First-principles data

With PBEsol, we obtain for LuTlS2 (R-3m) (+2% uniaxial strain along [0001]) a volume of 24.2 Å³ per atom.